* amorphous In-Ga-Zn oxide (In:Ga:Zn = 2:1:1), Zn atom (bonded to 4 O; 3.69 Å from the defect) at an O vacancy holding one H (charge -1; as H on metal; the missing O was bonded to 1 In, 1 Ga and 2 Zn; nearest metals In at 1.8 Å, Zn at 2.0 Å, Zn at 2.3 Å, Ga at 2.7 Å and Ga at 3.5 Å): HSE06 on r2SCAN geometries (remark: such values missed their lab check; a learned potential made the glass; it may ionize in a larger cell; metals trap two of the electrons, and in HSE06 such forms are almost never as stable as charge +1) quadrupole coupling C_Q of ⁶⁷Zn 17.9 MHz
* gaseous Si(NMe2)3(OMe), name: tris(dimethylamino)(methoxy)silane: ωB97M-V//ωB97X-D3(BJ) change in the cation's energy on relaxing from the neutral's geometry -0.61 eV
* pair of neutral C and Pt atoms in vacuum, lowest state found, referenced to the free atoms: scalar-relativistic PBE0 (remark: not checked against measurements; lacks spin-orbit coupling, which matters here) interaction energy (0.8 Å apart) 126.2 eV, interaction energy (0.9 Å apart) 69.69 eV, interaction energy (1 Å apart) 37.27 eV, interaction energy (1.1 Å apart) 18.25 eV, interaction energy (1.2 Å apart) 6.965 eV, interaction energy (1.3 Å apart) 0.332 eV
* loss of H⁻ from C2H2 on gas-phase electron attachment to leave neutral C2H, parent molecule: acetylene: CCSD(T)//ωB97X-D3(BJ) (remark: not checked against measurements) thermochemical threshold energy at 0 K 4.97 eV
* L12 Ni3Ge, geometry optimized at the r²SCAN level: LAK + Boltzmann transport with a constant relaxation time (remark: the same calculation in r2SCAN missed its lab check on Hall coefficients for a constant mean free path; the mean Hall coefficient's sign depends on the scattering that is assumed) ordinary weak-field Hall coefficient at 295 K (negative if electron-like) -7.35 ×10⁻¹⁰ m³/C
* the gas-phase reaction AlH(CH3)2 → Al(CH3) + CH4: ωB97M-V//PBE0-D3(BJ) (remark: not checked against measurements) reaction enthalpy at 298 K 100.5 kJ/mol
* atomic F adsorbed on W(110), with half a layer of O in threefold hollows (2×1), 0.88 adsorbates per nm²: r2SCAN+rVV10 shortest bond from adsorbate F to surface W 2.08 Å
* (2×2)-O_fcc/Ir(111) at θ_O = 0.25, surface O atom (bonded to 2 Si of the adsorbate; 1.3 Å above the adsorbate-free surface's top heavy atom) beside reacted Si2H6 (split into HOSi (with O from the slab, on Ir), 4 × H (on Ir) and SiH (on Ir and O)), adsorbate coverage of 0.98 per nm²: r2SCAN+rVV10 (remark: other products may be lower) bond length O-Si (to the adsorbate) 1.68 Å
* (110)-oriented silicon with hydrogen surface termination outside the reaction site, band of the Si-H stretch of SiH bonded to Ge and two Si (one mode per cell) at the reacting site before the step Cl* + H* → HCl(g) (at two bonded surface atoms (Si-Cl and Ge-H)), computational cell 1.3 nm² in area: PBEsol mean length of the stretching bonds 1.507 Å
* amorphous phase of In-Ga-Zn-O with 1:1:2 cation stoichiometry, Zn atom (with a share of the trapped electrons; neighbours O at 2.01, 2.15 and 2.22 Å; nearest metal Ga at 2.45 Å; 1.81 Å from the defect) at an O vacancy (charge 0; the missing O was bonded to 1 In, 1 Ga and 2 Zn; nearest metals Zn at 1.8 Å, Ga at 2.1 Å, In at 2.5 Å, Zn at 2.6 Å and Zn at 2.9 Å): HSE06 on r2SCAN geometries (remark: such values missed their lab check; a learned potential made the glass) quadrupole coupling C_Q of ⁶⁷Zn 40.0 MHz, field-gradient asymmetry η 0.31
* amorphous Si3N4 film surface with NH2 and NH site densities of 4.3 and 4.3 nm⁻², respectively, reaction N-H* + MoO2Cl2 → N-MoO2Cl* + HCl at a full inhibitor layer of acetic acid (bound by AcOH + NH2* → C2H3O2* + NH3; 4.3 per nm²), 1.16 nm² of surface per supercell: HSE06-D3(BJ)//r2SCAN+rVV10 (remark: not checked against measurements; its edge-sharing tetrahedra may be unusually reactive; one patch of a glass that a learned potential made; the slab has a lower form) transition-state energy (relative to the separated reactants) 0.39 eV, activation barrier (from the adsorbed state) 1.51 eV, reaction energy (from the separated reactants to the adsorbed products) -0.37 eV, reaction energy (from the separated reactants to the separated products) -0.05 eV
* amorphous In2O3, reaction In-O + H2O → In-OH + H-O of one molecule with one In-O bond, at one 2.07 Å bond picked for a low transition state and for a low product, with the attacked In bonded to 5 O, and the leaving O to 3 In at angles of 90° and 143° to the bond, at the transition state: r2SCAN+rVV10 (remark: a learned potential made the glass; other bonds change too; the attacked bond doesn't fully break; a higher saddle may lie on the way) Bader charge of the attacked In 1.89 e, Bader charge of the leaving O -1.32 e, Bader charge of the molecule's O -1.34 e, Bader charge of the transferred H 0.62 e
* aqueous-phase H3O⁺-promoted hydrolysis of the Si–O linkage in Si(OCH3)2(CH2CH2CH3)-OCH3, 3 added explicit waters, c(etchant) = 1 mol/L, along the associative path: r2SCAN-D4/SMD//B3LYP-D4 (remark: this method missed its lab check; probably too high, as the hydronium must stay beside the bond) Gibbs energy of the reactant complex relative to the separated reactants (25 °C) 15.5 kJ/mol, Gibbs energy of the first transition state relative to the separated reactants (Si-O forms, 25 °C) 88.2 kJ/mol, Gibbs energy of the intermediate relative to the separated reactants (adduct, 25 °C) 74.0 kJ/mol, Gibbs energy of the second transition state relative to the separated reactants (Si-O breaks and H transfer, 25 °C) 77.0 kJ/mol, Gibbs energy of the product complex relative to the separated reactants (25 °C) 18.6 kJ/mol
* a Si dangling bond (backed by two Ge and one O) near the interface of HfO2/SiO2 on Si0.75Ge0.25(001) strained to Si, 0.4 Å into the Si0.75Ge0.25 from interface 4, the lower (001) face of Si0.75Ge0.25 against SiO2, total charge 0, reaction: Si-H → bare Si + H on a nearby anion: HISS (remark: one path at one site in one model; the same calculation in HSE06 missed its lab check) forward barrier 2.90 eV
* WCl5 adsorbed on bare Mo(110), coverage 0.89 per nm², intact: rev-vdW-DF2 (remark: the same calculation in r2SCAN+rVV10 missed its lab check; at best metastable, as a reacted form is lower in r2SCAN+rVV10) adsorption energy (negative if bound) -5.66 eV
* monoclinic gallium oxide, As_O defect, charge -1, on the O site with 3 Ga at 1.84 to 1.94 Å, atom: As with 5 Ga at 2.25 to 2.73 Å and 4 O at 2.82 to 2.85 Å, part of the defect: r2SCAN Bader charge of As (ground state) -0.85 e
* Cl/Ge(001)-(2×1), Cl-covered everywhere but the reaction site, reaction Si3H8(g) → Si2H5* + SiH3* (dissociative adsorption) at the two atoms of one dimer (bare Ge and bare Ge), slab model with a 2.56 nm² lateral cell: transition-state theory on HSE06-D3(BJ)//r2SCAN+rVV10 (remark: r2SCAN+rVV10 missed its lab check on barriers; one fragment hasn't reached its own site) log10 of the rate of crossing the barrier in s⁻¹ (from the gas at 1 Torr, per free site, 500 °C) 4.1, log10 of the rate constant of crossing the barrier in s⁻¹ (from the adsorbed state, 300 °C) 9.2, log10 of the rate constant of crossing the barrier in s⁻¹ (from the adsorbed state, 400 °C) 9.5, log10 of the rate constant of crossing the barrier in s⁻¹ (from the adsorbed state, 500 °C) 9.8
* tetragonal P42/nmc Hf0.5Zr0.5O2 with Ba substituting 6.25% of the cation sites and charge-compensating vacancies on 3.12% of the O sites, fully relaxed, single Hf15Zr15Ba2O62 SQS: r2SCAN (remark: not checked against measurements; the tetragonal cell is distorted, and is tetragonal only on average) mean optical permittivity 4.80
* O at an interstitial site in low-density amorphous InGaZnO4, ρ = 5.24 g cm⁻³, site forming a peroxide in charge state 0, one O bonded to Ga (1.89 Å) and Zn (2.11 Å), the other to Ga (1.93 Å) and Zn (2.18 Å), Fermi level at the CBM, relative to ½O2: DD-PBE0 (remark: a learned potential made the glass; not checked against measurements, and a related check on crystals missed; a single hole may be bound too weakly; one site in one model; a lower form of another sort isn't counted) formation energy (charge -1) -0.04 eV
* gaseous NbS2, name: niobium disulfide: ωB97X-D3(BJ) Hirshfeld charge on the Nb atom 0.64 e, Hirshfeld charge on each S atom -0.32 e, Hirshfeld spin population on the Nb atom 1.05, Hirshfeld spin population on each S atom -0.03
* gaseous Si(CH2SiMe3)Cl3: PBE0-D3(BJ) Si-C distance (centre to ligand) 1.830 Å, Si-Cl distance (centre to ligand) 2.044 Å, intrinsic atomic orbital charge on the central Si 1.16 e, Bader charge on the central Si 2.91 e
* loss of F⁻ from SiFI3 on gas-phase electron attachment to leave neutral SiI3: B2GP-PLYP-D3(BJ)//ωB97X-D3(BJ) (remark: not checked against measurements) thermochemical threshold energy at 0 K 2.69 eV
* aqueous oxidation of the Si-Si bond of SiH3-SiH3 (a cluster model of silicon) by H2O2 with HCl, 3 further explicit waters, etchant at 1 mol/L, its parts already together, an alternative to the lowest path found, multistep oxidation: PBE0-D3(BJ)/SMD//B3LYP-D4 (remark: this method missed its lab check) Gibbs energy barrier at 25 °C (largest rise from the reactants or any minimum reached first) 145.2 kJ/mol
* Si2H6 adsorbed on Si-terminated ZrSi2(021) (axes c < a < b): rev-vdW-DF2 (remark: this method missed its lab check on binding energies; a pose with a barely broken bond is lower; some starts fell apart, so it may be short-lived) harmonic free energy of adsorption at 10 Pa (200 °C) 0.65 eV, harmonic free energy of adsorption at 10 Pa (300 °C) 0.89 eV, harmonic free energy of adsorption at 10 Pa (400 °C) 1.13 eV
* methylated a-SiO2 slab modeling SiOCH, bearing 2.8 Si-CH3 groups and 1.4 OH groups per nm², tricarbonyl(2,3-dimethylbutadiene)ruthenium adsorbed on a full inhibitor layer of (dimethylamino)trimethylsilane (bound by SiMe3(NMe2) + H* → SiC3H9* + C2H7N; 0.7 per nm²), 1.45 nm² of surface per supercell: transition-state theory on optB88-vdW//r2SCAN+rVV10 (remark: not checked against measurements; one patch of a glass that a learned potential made; the slab may have a lower form; with estimated vibrations) log10 of the rate constant of molecular desorption in s⁻¹ (150 °C) 10.3, log10 of the rate constant of molecular desorption in s⁻¹ (250 °C) 11.9, log10 of the rate constant of molecular desorption in s⁻¹ (350 °C) 12.9
* NH3 adsorbed on AlN(0001), with NH2 on three in four of the top Al atoms and NH3 on the rest, coverage 1.00 per nm², intact: rev-vdW-DF2//r2SCAN+rVV10 (remark: not checked against measurements; the slab has an unscreened polarization field) adsorption energy (negative if bound) -0.24 eV
* amorphous phase of In-Ga-Zn-O with 3:1:2 cation stoichiometry, O atom (bonded to 2 In, 1 Ga and 1 Zn; 3.29 Å from the defect) at an O vacancy (charge 0; the missing O was bonded to 2 In and 1 Ga; nearest metals In at 1.7 Å, In at 2.3 Å, Ga at 2.4 Å, Ga at 3.1 Å and Zn at 3.5 Å): HSE06 on r2SCAN geometries (remark: such values missed their lab check; a learned potential made the glass; it may ionize in a larger cell; the sign means little, as η is near 1) quadrupole coupling C_Q of ¹⁷O 1.91 MHz
* SiBr on Si-terminated tetragonal WSi2(112): rev-vdW-DF2 (remark: this method missed its lab check) formation energy (against SiH4(g), HBr(g) and H2(g)) -1.20 eV
* CH3CHC_ad → CH2CHC_ad + H_ad on PtSi (011) (Si-terminated, axes b < a < c): harmonic transition-state theory on rev-vdW-DF2 (remark: this method missed its lab check on barriers; the surface itself rearranges) log10 of the forward rate constant in s⁻¹ (200 °C) 4.1, log10 of the forward rate constant in s⁻¹ (300 °C) 5.4, log10 of the forward rate constant in s⁻¹ (400 °C) 6.4
* clean Ru(0001) surface, bis(2,4-dimethylpentadienyl)ruthenium adsorbed on a full inhibitor layer of acetic acid (bound by AcOH → C2H3O2* + ½ H2; 7.6 per nm²), less one molecule per cell,, 1.57 nm² of surface per supercell: transition-state theory on optB88-vdW//r2SCAN+rVV10 (remark: not checked against measurements; with estimated vibrations) log10 of the rate constant of molecular desorption in s⁻¹ (150 °C) 11.4, log10 of the rate constant of molecular desorption in s⁻¹ (250 °C) 12.8
* m-hafnium oxide, Sr_Hf defect, μ_tot(q = +2) = 2 μB, μ_tot(q = +1) = 1 μB, q = +1 in a metastable atomic configuration: HISS + one-dimensional multiphonon theory with HSE06 coupling (remark: the host also self-traps holes; such values missed their lab check badly, and real capture can be far faster) direct multiphonon capture cross-section at 300 K (hole capture at charge +1) 1.7e-17 cm²
* non-crystalline Y2Si2O7, reaction Y-O + HF → Y-F + H-O of one molecule with one Y-O bond, at one 2.26 Å bond picked for a low transition state and for a low product, with the attacked Y bonded to 8 O, and the leaving O to 1 Si and 2 Y at angles of 98° and 141° to the bond: rev-vdW-DF2 on r2SCAN+rVV10 geometries (remark: the same calculation in r2SCAN+rVV10 missed its lab check on reaction energies; a learned potential made the glass; other bonds change too; the search is unsure in glasses with a metal; the molecule falls apart with no barrier; the attacked bond doesn't fully break) reaction energy (from the free gas and the empty glass, negative if favourable) -2.04 eV